{"formula": "zinc-blende Si0.5Ge0.5", "sg": "F-43m", "case": "As on the Si site neighboring Sn on the Ge site, chemically ordered alloy", "xc": "hybrid DFT (HSE06)", "remark": "As_Si–Sn_Ge(+1) can rearrange into a lower defect; Sn_Ge(0) can rearrange into a lower defect", "pair binding energy for p-type limit, EF = Ev (energy cost of separating the pair) [eV]": 0.13, "pair binding energy for EF = Ev + Eg/2 (energy cost of separating the pair) [eV]": 0.13, "pair binding energy for n-type limit, EF = Ec (energy cost of separating the pair) [eV]": 0.13, "pair binding energy for neutral pair from neutral constituents (energy cost of separating the pair) [eV]": 0.13}
{"formula": "C", "sg": "Fd-3m", "case": "Al on C's site next to Sn on C's site", "xc": "hybrid DFT (HSE06)", "pair binding energy for Al_C^{1+} + Sn_C^{0} -> (Al_C–Sn_C)^{1+} (energy cost of separating the pair) [eV]": 3.96, "pair binding energy for Al_C^{0} + Sn_C^{0} -> (Al_C–Sn_C)^{0} (energy cost of separating the pair) [eV]": 0.75, "pair binding energy for Al_C^{1-} + Sn_C^{0} -> (Al_C–Sn_C)^{1-} (energy cost of separating the pair) [eV]": -1.91}
{"formula": "monoclinic ZrO2", "sg": "P21/c", "case": "Sc on Zr's site next to interstitial F", "xc": "hybrid DFT (HSE06)", "remark": "Sc_Zr–F_i(0) can rearrange into a lower defect; the host may rearrange around Sc_Zr–F_i(0); Sc_Zr–F_i can rearrange into a lower defect; the host may rearrange around Sc_Zr(+1); F_i(+1) can rearrange into a lower defect; F_i can rearrange into a lower defect", "pair binding energy for Fermi level at the host's own trapped hole's level (energy cost of separating the pair) [eV]": 0.47}
{"formula": "alpha-quartz SiO2", "sg": "P3221", "case": "As on Si's site next to C on O's site", "xc": "hybrid DFT (HSE06)", "remark": "As_Si–C_O(+4) may not be converged; As_Si–C_O can rearrange into a lower defect; the host may rearrange around As_Si–C_O(+4)", "pair binding energy for p-type limit, EF = Ev (energy cost of separating the pair) [eV]": 0.05}